{"compound": "Pd7SnP2", "space_group": "I4/mmm", "method": "r2SCAN", "mean Bader charge (Pd) [e]": -0.12, "mean Bader charge (Sn) [e]": 0.80, "mean Bader charge (P) [e]": 0.01}
{"compound": "Ti₆CrFe₅", "space_group": "#71", "method": "r2SCAN", "computed band gap [eV]": 0.00}
{"compound": "Mg₆AuSn₂", "space_group": "#71", "method": "r2SCAN", "electrons per atom (filled shells, Au 5d)": 9.8, "band centre from the Fermi level (filled shells, Au 5d) [eV]": -5.07, "electrons per atom (filled shells, Sn 5s)": 1.8, "band centre from the Fermi level (filled shells, Sn 5s) [eV]": -7.49, "electrons per atom (filled shells, Sn 5p)": 4.4, "band centre from the Fermi level (filled shells, Sn 5p) [eV]": -2.16}
{"compound": "Ba₇Tl₃O₂", "space_group": "#65", "method": "r2SCAN", "plasma frequency [eV]": 1.81, "rms Fermi velocity [×10⁵ m/s]": 2.82, "resistivity times mean free path [×10⁻¹⁶ Ω m²]": 45.7, "lowest plasma frequency [eV]": 1.25, "highest plasma frequency [eV]": 2.05, "resistivity times mean free path along best axis [×10⁻¹⁶ Ω m²]": 36.0}
{"compound": "AgMgAsO₄", "space_group": "#82", "method": "HSE06", "computed least direct gap [eV]": 3.86, "computed band gap with spin-orbit coupling [eV]": 3.45}
{"compound": "TlYCl6", "space_group": "R-3", "method": "r²SCAN + spin-orbit coupling", "r2SCAN gap with the coupling [eV]": 2.43}
{"compound": "ZrCuZn₅", "space_group": "#123", "method": "r2SCAN", "interband ε2 (3 eV)": 16, "interband ε2 (5 eV)": 9.0}
{"compound": "CsPu₂Cl₁₁", "space_group": "#72", "method": "r²SCAN+U", "energy above hull [meV/atom]": 115, "density [g/cm³]": 3.12}